First-principles data

With HISS, we obtain for In on Hf's site near the interface of amorphous HfO2 on amorphous In2O3 (2.2 Å into the amorphous HfO2 from interface 1, at a site bonded to 6 O) (remark: one site in one model; a metastable level in HSE06; the same calculation in HSE06 missed its lab check) a transition level above valence band of amorphous In2O3 (0/-1) of 1.52 eV.